{"compound": "chlorine grain boundary diffusion in fcc copper at the Σ9 (221)[1-10] symmetric tilt GB", "method": "RPBE", "remark": "the same calculation in r2SCAN missed its lab check", "activation energy for migration of the Cl–vacancy pair on Cu sites along [1-10] [eV]": 0.57, "activation energy for migration of the Cl–vacancy pair on Cu sites along [11-4] [eV]": 0.64, "migration activation energy Em of interstitial(cy) Cl parallel to [11-4] [eV]": 0.54}